A Mo atom (in F5Mo; bonded to 5 F, and to O of the surface) of reacted MoF6 (split into F5MoO (with O from the slab, on In) and F (on In)) on In2O3(111) (bixbyite, clean surface) (surface concentration Γ = 0.56 nm⁻²) was studied in r2SCAN+rVV10 (remark: other products may be lower), where its distance from Mo to its nearest bonded F neighbour equals 1.83 angstrom, its max. Mo-F bond distance equals 2.07 angstrom, its Mo(adsorbate)-O(surface) bond distance equals 1.66 angstrom and its height relative to the topmost heavy atom of the surface before adsorption equals 2.3 angstrom.
A Mo atom (in F5Mo; bonded to 5 F, and to O of the surface) of reacted MoF6 (split into F5Mo (on O and W) and F (on W)) on half-monolayer (2×1) phase of O in triply coordinated sites on W(110) (surface concentration Γ = 0.88 nm⁻²) was studied in r2SCAN+rVV10 (remark: other products may be lower), where its distance from Mo to its nearest bonded F neighbour equals 1.82 angstrom, its max. Mo-F bond distance equals 2.04 angstrom, its Mo(adsorbate)-O(surface) bond distance equals 1.92 angstrom and its height relative to the topmost heavy atom of the surface before adsorption equals 2.0 angstrom.